Computed values

formula, space group, case, theory, VBM depth below vacuum [eV], measured
orthorhombic AsAuClIn(100) slab, Pmn2_1, 4.1 Å film, DFT-PBE, 5.66, -
CuI, P3m1, "sheet, 1 layer", PBEsol+D3(BJ), 4.68, CuI (F-43m): ionisation energy = 5.2 eV
AsP, -, "slab model of the (11-20) surface, about 9 Å thick", DFT-HSE06, 5.25, -
2H-CSi(11-20) slab, -, "4.6 Å film, hydrogen-capped", DFT-PBEsol, 5.47, -
beta-AgAlO2(010) slab, -, 10.3 Å film, RPBE, 5.69, -
orthorhombic AlNbO4(010) slab, Pbcn, 16.9 Å film, HSE06@PBE, 7.98, -
CdCl8HgZn2, -, nanosheet, DFT-r2SCAN, 7.93, -
HfSiC2, R3m, "(11-20) surface, 5.0 Å film", DFT (LDA), 4.00, -